Computed values

formula  space group  method  result
BaMgVF$_{7}$ (barium magnesium vanadium fluoride)  P2$_{1}$/c  r2SCAN+U  modulus of the magnesium nuclear quadrupole coupling e²Qq/h 5.08 MHz; frequency of the uppermost Mg NQR line 1.37 MHz; V$_{zz}$(V) -9.70 ×10²¹ V/m²; asymmetry parameter of the electric field gradient at V 0.25; modulus of the vanadium nuclear quadrupole coupling e²Qq/h 12.2 MHz; frequency of the uppermost V NQR line 2.60 MHz
Ba-Au-In-Al compound Ba$_{2}$Au$_{4}$InAl$_{3}$  P$\bar{4}$m2  r2SCAN  modulus of the indium nuclear quadrupole coupling e²Qq/h 28.7 MHz; frequency of the uppermost In NQR line 4.78 MHz
Mo2Ni6Cu  P42/mnm  r2SCAN  modulus of the copper nuclear quadrupole coupling e²Qq/h 3.73 MHz; frequency of the uppermost Cu NQR line 1.88 MHz
Ba-Ca-Pt-Ga compound BaCaPtGa  Amm2  r2SCAN  modulus of the calcium nuclear quadrupole coupling e²Qq/h 2.86 MHz; frequency of the uppermost Ca NQR line 0.567 MHz; V$_{zz}$(Ga) 7.37 ×10²¹ V/m²; asymmetry parameter of the electric field gradient at Ga 0.75; modulus of the gallium nuclear quadrupole coupling e²Qq/h 30.5 MHz; frequency of the uppermost Ga NQR line 16.6 MHz